DFT results

Q: What does LAK give for trigonal GaAlAsSb in #156?
A: The formation energy per atom is -0.32 eV/atom.

Q: What does revPBE give for Mg4SnGe in P4/mmm?
A: The formation energy per atom is -0.20 eV/atom.

Q: What does DFT (PBEsol) give for tetragonal YScInN<sub>3</sub> in #107?
A: The formation energy per atom is -1.46 eV/atom.

Q: What does PET-MAD-S 1.6 (machine-learned potential) give for cubic ScZn<sub>3</sub>B in #221?
A: The formation energy per atom is 0.14 eV/atom.